Calculated properties

Crystal	System	Method	Remark	Result
(101) surface of α-cristobalite SiO₂ with a single-silanol density of 4.9 nm⁻²	N atom (in a molecule with no bond to the surface; bonded to 2 C; accepting an H bond from O) of intact adsorbed 1,2,4-triazole, coverage 0.61 per nm²	HSE06 ΔSCF on r²SCAN+rVV10 geometries	its lab check passed, but had no case like this	EB(N 1s) (adsorbate-free surface E_vac = 0, calibrated to one experimental line) 405.49 eV
hydroxylated α-Al2O3(0001), with 15.3 bridging OH per nm²	N atom (in C9H17N2Zr; bonded to 2 C and Zr; one of 2 alike) of the adsorbed product of the step O-H* + ZrCp(NMe2)3 → O-Zr(C5H5)(NMe2)2* + HNMe2, coverage 0.73 per nm²	HSE06 ΔSCF on r²SCAN+rVV10 geometries	its lab check passed, but had no case like this; the product may have lower forms	EB(N 1s) (adsorbate-free surface E_vac = 0, calibrated to one experimental line) 401.22 eV
Mo(110), with half a layer of O in threefold hollows (2×1)	N atom (bonded to 2 C and Si) of intact adsorbed SiH3(NiPr2), coverage 0.89 per nm²	RPBE ΔSCF on r²SCAN+rVV10 geometries	its lab check passed, but had no case like this; at best metastable, as a reacted form is lower; the hole is probably overscreened in this small cell	N 1s core-electron binding energy (CEBE) from EF on a scale anchored to one measured line 398.33 eV
TaN(001)/a-Al₂O₃/TaN(001) stack with 4.8 extra O atoms per nm²	N atom (bonded to 6 Ta at 2.17 to 2.27 Å; 4.4 Å into the electrode from the electrode's outer plane) in a stack	LAK ΔSCF on r²SCAN geometries	atoms' shifts narrowly missed their lab check; one small model of the interface; the stack has a lower, rebuilt form	BE(N 1s) from the Fermi level after calibration against a single measured line 398.09 eV; N 1s chemical shift from the mean binding energy in the electrode interior -0.01 eV
TiN(001)/m-HfO₂(010)/TiN(001) (+3.7 O/nm²)	N atom (bonded to 4 Ti at 1.98 to 2.19 Å and 1 La at 2.50 Å; bonded to the added La; in the electrode's outer plane) at La on Ti's site (0.5 Å outside the electrode's outer plane) in a stack	r²SCAN ΔSCF	atoms' shifts narrowly missed their lab check; one small model of the interface	BE(N 1s) from the Fermi level after calibration against a single measured line 396.14 eV; N 1s core-electron binding energy (CEBE) minus its mean inside the electrode without the defect -1.02 eV
NH₂/NH-terminated β-Si₃N₄(0001) with 6.0 NH₂ nm⁻² and 6.0 NH nm⁻²	surface N atom (bonded to 2 H and Si, and to C of the adsorbate; donating 2 H bonds to N; 0.1 Å below the adsorbate-free surface's top heavy atom) beside intact adsorbed hexafluoroacetylacetone (enol), coverage 0.67 per nm²	r²SCAN ΔSCF on r²SCAN+rVV10 geometries	its lab check passed, but had no case like this; at best metastable, as a reacted form is lower	EB(N 1s) (adsorbate-free surface E_vac = 0, calibrated to one experimental line) 403.87 eV; ΔBE(N 1s) vs. the substrate peak 3.45 eV; initial-state component of the N 1s binding energy shift with respect to the substrate line 3.00 eV; final-state (screening) contribution to the N 1s binding energy shift from the substrate line 0.45 eV
am-HfO₂ with a surface OH concentration of 6.7 per nm²	N atom (in C8H25HfN4; bonded to 2 C and Hf; one of 2 alike) of reacted Hf(NMe2)4 (turned into C8H25HfN4 (with H from the slab, on Hf and O)), coverage 0.84 per nm²	r²SCAN ΔSCF on r²SCAN+rVV10 geometries	its lab check passed, but had no case like this; one small patch, and a learned potential made the glass; other products may be lower	EB(N 1s) (adsorbate-free surface E_vac = 0, calibrated to one experimental line) 402.34 eV
clean TiN(100) slab	surface N atom (bonded to 5 Ti, and to Hf of the adsorbate; 0.2 Å above the adsorbate-free surface's top heavy atom) beside intact adsorbed HfBr4, coverage 0.86 per nm²	r²SCAN ΔSCF on r²SCAN+rVV10 geometries	its lab check passed, but had no case like this	N 1s core-electron binding energy (CEBE) from EF on a scale anchored to one measured line 397.71 eV; ΔBE(N 1s) vs. the substrate peak 0.49 eV; initial-state component of the N 1s binding energy shift with respect to the substrate line 0.41 eV; final-state (screening) contribution to the N 1s binding energy shift from the substrate line 0.08 eV
clean cubic TaN(100) in a distorted geometry	surface N atom (bonded to 5 Ta, and to Al of the adsorbate; 0.5 Å below the adsorbate-free surface's top heavy atom) beside intact adsorbed AlMe3, coverage 0.65 per nm²	r²SCAN ΔSCF on r²SCAN+rVV10 geometries	its lab check passed, but had no case like this; the thin slab distorts; the surface is metastable, as it has a lower form; the slab is probably too thin, so it may be 0.4 eV off	N 1s core-electron binding energy (CEBE) from EF on a scale anchored to one measured line 397.72 eV; ΔBE(N 1s) vs. the substrate peak -0.70 eV; initial-state component of the N 1s binding energy shift with respect to the substrate line -0.82 eV; final-state (screening) contribution to the N 1s binding energy shift from the substrate line 0.12 eV
gaseous trimethyl(pyrrolidino)silane (SiMe3(NC4H8))	N atom (bonded to 2 C and Si), isolated molecule	RPBE ΔSCF on r²SCAN+rVV10 geometries	-	vacuum-referenced N 1s core-level binding energy calibrated against one experimental peak 403.29 eV; N 1s XPS peak shift in binding energy, referenced to N with 3 bonded H neighbours in NH₃ vapour -2.23 eV
bare amorphous InGaZnO4	N atom (in C2H6N; bonded to 2 C, and to Ga of the surface) of the adsorbed product of the step Ta(NMe2)5 → Ta(NMe2)4* + NMe2*, coverage 0.86 per nm²	r²SCAN ΔSCF on r²SCAN+rVV10 geometries	its lab check passed, but had no case like this; one small patch, and a learned potential made the glass; the product may have lower forms	EB(N 1s) (adsorbate-free surface E_vac = 0, calibrated to one experimental line) 403.96 eV
Si(100)-(2×1), with one NH2 and one H on each dimer, and every NH2 on the same side of the row	surface N atom (bonded to H and Si, and to Hf of the adsorbate; level with the adsorbate-free surface's top heavy atom) beside the adsorbed product of the step N-H* + HfCl4 → N-HfCl3* + HCl, coverage 0.85 per nm²	HSE06 ΔSCF on r²SCAN+rVV10 geometries	its lab check passed, but had no case like this; the product may have lower forms	EB(N 1s) (adsorbate-free surface E_vac = 0, calibrated to one experimental line) 401.30 eV
clean AlN(10-10) slab	surface N atom (bonded to 3 Al, and to W of the adsorbate; 0.1 Å above the adsorbate-free surface's top heavy atom) beside intact adsorbed WF6, coverage 1.08 per nm²	HSE06 ΔSCF on r²SCAN+rVV10 geometries	its lab check passed, but had no case like this; partly dissociated, with a bond stretched by over 18%; at best metastable, as a reacted form is lower; less sure, as electrons probably drifted into a level that the hole pulls down	EB(N 1s) (adsorbate-free surface E_vac = 0, calibrated to one experimental line) 403.00 eV; ΔBE(N 1s) vs. the substrate peak 1.88 eV
clean NiAl(110) slab	N atom (in N2; bonded to N) of reacted N2O (split into N2 (on Ni) and O (on Al and Ni)), coverage 1.08 per nm²	PBEsol ΔSCF on r²SCAN+rVV10 geometries	its lab check passed, but had no case like this; other products may be lower	N 1s core-electron binding energy (CEBE) from EF on a scale anchored to one measured line 399.27 eV
clean Ru(0001)	N atom (bonded to 3 C, and to Ru of the surface) of intact adsorbed NMe3, coverage 0.99 per nm²	r²SCAN ΔSCF on r²SCAN+rVV10 geometries	its lab check passed, but had no case like this	N 1s core-electron binding energy (CEBE) from EF on a scale anchored to one measured line 400.14 eV
bare CoSi2(111), ending in a Si-Co-Si trilayer	N atom (bonded to 2 C and Hf) of intact adsorbed Hf(NEtMe)4, coverage 0.91 per nm²	PBEsol ΔSCF on r²SCAN+rVV10 geometries	its lab check passed, but had no case like this; the hole is probably overscreened in this small cell	N 1s core-electron binding energy (CEBE) from EF on a scale anchored to one measured line 398.28 eV
hydroxylated MgO(111), with 13.1 bridging OH per nm²	N atom (in C6H18HfN3; bonded to 2 C and Hf; accepting an H bond from O; one of 3 alike) of the adsorbed product of the step O-H* + Hf(NMe2)4 → O-Hf(NMe2)3* + HNMe2, coverage 1.09 per nm²	PBEsol ΔSCF on r²SCAN+rVV10 geometries	its lab check passed, but had no case like this; the product may have lower forms	EB(N 1s) (adsorbate-free surface E_vac = 0, calibrated to one experimental line) 400.50 eV
bare W(110)	N atom (in C2H6N; bonded to 2 C, and to 2 W of the surface) of the adsorbed product of the step SiMe3(NMe2) → SiMe3* + NMe2*, coverage 0.88 per nm²	r²SCAN ΔSCF on r²SCAN+rVV10 geometries	its lab check passed, but had no case like this; the product may have lower forms	N 1s core-electron binding energy (CEBE) from EF on a scale anchored to one measured line 398.62 eV
amorphous Si2N2O with 1.7 NH2, 3.4 OH and 3.4 NH per nm²	surface N atom (bonded to H and 2 Si; 1.5 Å below the surface's top heavy atom)	r²SCAN ΔSCF on r²SCAN+rVV10 geometries	its lab check passed, but had no case like this; one small patch, and a learned potential made the glass; the surface is metastable, as it has a lower form	vacuum-referenced N 1s core-level binding energy calibrated against one experimental peak 403.23 eV; ΔBE(N 1s) vs. the substrate peak 1.03 eV; initial-state component of the N 1s binding energy shift with respect to the substrate line 0.53 eV; final-state (screening) contribution to the N 1s binding energy shift from the substrate line 0.50 eV
clean Ir(111)	N atom (bonded to N) of intact adsorbed N2, coverage 0.98 per nm²	RPBE ΔSCF on r²SCAN+rVV10 geometries	-	N 1s core-electron binding energy (CEBE) from EF on a scale anchored to one measured line 398.80 eV
bare RuAl(110)	N atom (in N2; bonded to N, and to Ru of the surface) of reacted N2O (split into N2 (on Ru) and O (on Al and Ru)), coverage 1.00 per nm²	RPBE ΔSCF on r²SCAN+rVV10 geometries	its lab check passed, but had no case like this; other products may be lower	N 1s core-electron binding energy (CEBE) from EF on a scale anchored to one measured line 400.15 eV
clean GaAs(110) slab	N atom (in C2H6N; bonded to 2 C, and to Ga of the surface) of the adsorbed product of the step Hf(NMe2)4 → Hf(NMe2)3* + NMe2*, coverage 0.74 per nm²	PBEsol ΔSCF on r²SCAN+rVV10 geometries	its lab check passed, but had no case like this; the product may have lower forms	EB(N 1s) (adsorbate-free surface E_vac = 0, calibrated to one experimental line) 402.34 eV
clean (-111) face of ZrO₂ in the monoclinic phase	N atom (in C3H8N; bonded to 2 C, and to Zr of the surface) of the adsorbed product of the step Hf(NEtMe)4 → Hf(NEtMe)3* + NEtMe*, coverage 0.75 per nm²	PBEsol ΔSCF on r²SCAN+rVV10 geometries	its lab check passed, but had no case like this; the product may have lower forms	EB(N 1s) (adsorbate-free surface E_vac = 0, calibrated to one experimental line) 402.15 eV
TaN(001)/a-HfO₂/TaN(001) stack with 4.8 extra O atoms per nm²	mean line of the regular N atoms inside the electrode in a stack	LAK ΔSCF on r²SCAN geometries	one small model of the interface; the stack has a lower, rebuilt form	BE(N 1s) from the Fermi level after calibration against a single measured line 397.97 eV
gaseous imidazole	N atom (bonded to 2 C), isolated molecule	RPBE ΔSCF on r²SCAN+rVV10 geometries	-	vacuum-referenced N 1s core-level binding energy calibrated against one experimental peak 404.25 eV; N 1s XPS peak shift in binding energy, referenced to N with 3 bonded H neighbours in NH₃ vapour -1.27 eV